compound & space group & case & method & volume [Å³ per atom] \\
\hline
NaBiHf2O6 & Imm2 & -2% uniaxial strain along [001] & MACE-MPA-0 (machine-learned potential) & 13 \\
BaCu2P4 & I4/mmm & - & r²SCAN & 19 \\